First-principles data

| compound | symmetry | method | average nearest-neighbor distance around Li (CN = 4) [angstrom] |
|---|---|---|---|
| SrLi$_{2}$GeS$_{2}$Se$_{2}$ | C2, No. 5 | PBEsol | 2.503 |
| Li$_{5}$InO$_{4}$ | C2/m, No. 12 | r2SCAN | 1.982 |